First-principles data

crystal & symmetry & system & theory & remark & result \\
\hline
C diffusion along the Σ5 (210)[001] symmetric tilt grain boundary in bcc W & - & - & DFT-r2SCAN & this method missed its lab check & Q = E_f + Em along [1-20] (E_f = 0 if no defect must form) 2.08 eV \\
SiH2Br2 on the Mo/Si-terminated (110) surface of tetragonal MoSi2 & - & - & detailed balance with unit sticking on optB88-vdW//rev-vdW-DF2 & the same calculation in rev-vdW-DF2 missed its lab check on binding energies; some starts fell apart, so it may be short-lived & desorption rate constant at 200 °C, log10(k/s⁻¹) -4.9; desorption rate constant at 300 °C, log10(k/s⁻¹) -1.2; desorption rate constant at 400 °C, log10(k/s⁻¹) 1.4 \\
cubic O3Sc2 & No. 206 & scandium vacancy, Sc site, CN = 6 (O), d_avg = 2.12 Å, M = 1 μB (q = -2), 0 μB (q = -3) & HISS & one charge is never the lowest (negative U); this method missed its lab check & charge-state transition level (2−/3−) referenced to the VBM 2.11 eV; charge-state transition level (2−/3−) under the CBM 4.54 eV \\
initially bare Rh(100), after adsorbing 13.9 I per nm² & - & reaction I(g) → I(surface), 1.15 nm² cell & RPBE//r²SCAN+rVV10 & r2SCAN+rVV10 missed its lab check; a rebuilt layer, which a real surface needn't reach; r2SCAN+rVV10's magnetism here may be an artefact & mean ΔE_rxn from zero up to this coverage -1.64 eV \\